Computed values

Within r²SCAN+rVV10, the band of the symmetric C-H stretch of CH3 bonded to N (6 modes per cell) at the reacting site after the step Zn-O-H* + Hf(NMe2)4 → Zn-O-Hf(NMe2)3* + HNMe2 (earlier: ZnMe2 binds at O-H and loses Me as CH4, then H2O replaces the grafted group's Me with OH, releasing CH4) on (101)-oriented alpha-cristobalite SiO₂ with 4.9 Q3 Si-OH surface sites per nm² (1.6 nm² per periodic cell) (remark: the product may have lower forms) is found to have a mean bond length ⟨r⟩ of the stretching bonds of 1.100 Å and a Cartesian interatomic force constant along the bond of 27.8 eV/Å².